{"formula": "beryllium arsenide", "sg": "I-42d", "xc": "BEEF-vdW", "magnetic moment [μB/atom]": 0.00}
{"formula": "NiThGe", "sg": "P63mc", "xc": "PBE", "density [g/cm³]": 9.96, "energy above competing phases [meV/atom]": -104, "cohesive energy [eV/atom]": 5.71, "states at Fermi level [per eV per atom]": 0.36}
{"formula": "BaSrI4", "sg": "P21/m", "xc": "HSEsol", "formation energy [eV/atom]": -1.96}
{"formula": "SrRu2P2", "sg": "I4/mmm", "xc": "r²SCAN", "shear modulus [GPa]": 54, "Young's modulus [GPa]": 135}
{"formula": "Al3Hf5", "sg": "P63/mcm", "xc": "r²SCAN", "remark": "the magnetic order is undecided", "magnetic moment [μB/atom]": 0.06}
{"formula": "antifluorite sodium oxide", "xc": "HSE06", "magnetic moment [μB/atom]": 0.00}
{"formula": "half-Heusler CaLiP", "sg": "F-43m", "xc": "r²SCAN+rVV10", "volume [Å³/atom]": 22.6}
{"formula": "MnTl4Br6", "sg": "Im-3m", "xc": "r²SCAN+U+rVV10", "density [g/cm³]": 5.63, "energy above competing phases [meV/atom]": 84}
{"formula": "MgCu2-type Pt2Ce", "xc": "PBE", "density [g/cm³]": 15.02, "energy above competing phases [meV/atom]": 35, "cohesive energy [eV/atom]": 6.15, "states at Fermi level [per eV per atom]": 2.13}
{"formula": "CoSe", "sg": "R3m", "xc": "r²SCAN", "density [g/cm³]": 7.20, "cohesive energy [eV/atom]": 3.80, "states at Fermi level [per eV per atom]": 0.438, "experimental value": "CoSe (P63/mmc): cohesive energy = 721 kJ/mol (heats of formation); CoSe (hexagonal, P63/mmc): density = 7.65 g/cm³ (298 K)"}
{"formula": "Ag6LuNaO8", "sg": "Pm-3", "xc": "r²SCAN", "formation energy [eV/atom]": -0.88}
{"formula": "rock-salt strontium oxide", "xc": "HSE06", "theoretical least direct gap [eV]": 4.88, "experimental value": "smallest direct gap = 5.79 eV (NaCl structure, 2 K, at X)"}
{"formula": "KMgBr3", "sg": "Pnma", "xc": "PBE", "magnetic moment [μB/atom]": 0.00}
{"formula": "Cs2Al2Sb2O7", "sg": "P-3m1", "xc": "r²SCAN", "theoretical band gap [eV]": 3.64}
{"formula": "ScY3O6", "sg": "P21/m", "xc": "r²SCAN", "magnetic moment [μB/atom]": 0.00}
{"formula": "As6O5Cl8", "sg": "P1", "xc": "r²SCAN", "magnetic moment [μB/atom]": 0.00}
{"formula": "FeCdF4", "sg": "C2/c", "case": "start: HSE06", "xc": "spin-polarised G₀W₀@HSE06 (with PBE+U's spin-orbit coupling added)", "band gap by G0W0 from HSE06 with spin-orbit coupling [eV]": 3.83, "splitting of the conduction edge between the spins by G0W0 from HSE06 with spin-orbit coupling [eV]": 0.21, "margin from the conduction edge up to the lowest empty d level by G0W0 from HSE06 with spin-orbit coupling [eV]": 2.61}
{"formula": "LiSrP", "sg": "P63/mmc", "xc": "r²SCAN+rVV10", "formation energy [eV/atom]": -1.16}
{"formula": "CoNpSi2", "sg": "Cmcm", "xc": "PBE", "formation energy [eV/atom]": -0.48}
{"formula": "Al3La2I12Cl3", "sg": "R3", "xc": "HSE06", "theoretical band gap [eV]": 3.80}
{"formula": "GeSb2O6", "sg": "P312", "xc": "r²SCAN+D4", "density [g/cm³]": 6.21, "energy above competing phases [meV/atom]": 98}
{"formula": "NpBa2CsO6", "sg": "P21", "xc": "r²SCAN", "theoretical band gap [eV]": 1.40}
{"formula": "PdFeF4", "sg": "Cmmm", "xc": "r²SCAN+U", "density [g/cm³]": 5.02, "energy above competing phases [meV/atom]": 142}
{"formula": "VFe2O5", "sg": "C2/c", "xc": "a study of an altermagnet's splitting in HSE06 (with r²SCAN+U's k-mesh correction)", "remark": "from a coarse k-mesh", "mean altermagnetic splitting in HSE06 [eV]": 0.243}